* a free-standing (101) film of 8 cation layers cut from polar orthorhombic (Pca21) Hf0.5Zr0.5O2, polar axis c, Hf and Zr in alternate planes, 1×2 cell, with 3 × (F⁻ added on the positive face and O replaced by F on the negative face) per 74 Å² cell: one-shot HSE06 on r2SCAN+rVV10 orbitals and geometries (remark: not checked against measurements; the k-mesh can miss a band edge) electron affinity (from the bulk band edge, polarization's positive face) 2.62 eV, electron affinity (from the bulk band edge, polarization's negative face) 2.31 eV
* a free-standing (110) film of 8 cation layers cut from monoclinic (P21/c) HfO2, with 1 × (3 O replaced by 2 N) on each face per 38 Å² cell: HSE06 on r2SCAN+rVV10 geometries (remark: not checked against measurements; the k-mesh can miss a band edge) electron affinity (from the bulk band edge, mean of both faces) 1.23 eV
* free-standing ZrO2 slab (parent phase: monoclinic P21/c, orientation: (100), cation layers: 6), with 2 H2O taken up on each face per 28 Å² cell: HSE06 on r2SCAN+rVV10 geometries (remark: not checked against measurements; sensitive to the arrangement of H; the k-mesh can miss a band edge) electron affinity (from the bulk band edge, mean of both faces) 2.31 eV